cubic BeSe (110) on cubic ZnS (110) was studied in hybrid DFT (HSE06) (remark: this method missed its lab check), where its band offset CBM(BeSe) − CBM(ZnS) equals 0.40 eV.
tetragonal CuGaTe2 (110) on tetragonal CuAlTe2 (110) was studied in r²SCAN+rVV10 (remark: this method missed its lab check), where its band offset CBM(CuGaTe2) − CBM(CuAlTe2) equals -0.73 eV.